Calculated properties

transition-state theory on HSE06-D3(BJ)//r2SCAN+rVV10 (no better than guessing on published processes) run on Si(100)-(2×1), with one H on each dimer atom versus methylated amorphous SiO2 (a model of SiOCH), with 2.8 Si-CH3 and 1.4 OH per nm², initial uptake of Si2Cl6 after the inhibitor (dimethylamino)trimethylsilane (100 Pa; a full layer wherever it stays), precursor gas at 10 Pa (remark: r2SCAN+rVV10 missed its lab check on sticking probabilities; first steps on ideal surfaces, not a film's selectivity; one patch of a glass that a learned potential made; the limits are for a further step that takes 1 s or no time; the slab may have a lower form; this approach missed its lab check on selectivity; uptake on SiOCH may be too low) finished: lower limit of the log10 uptake rate ratio (H-terminated Si/SiOCH) at 250 °C = -2.7, lower limit of the log10 uptake rate ratio (H-terminated Si/SiOCH) at 400 °C = -1.9, lower limit of the log10 uptake rate ratio (H-terminated Si/SiOCH) at 550 °C = -1.3, upper limit at 250 °C of log10(uptake rate on H-terminated Si / uptake rate on SiOCH) = 0.4, upper limit at 400 °C of log10(uptake rate on H-terminated Si / uptake rate on SiOCH) = 0.5, upper limit at 550 °C of log10(uptake rate on H-terminated Si / uptake rate on SiOCH) = 0.6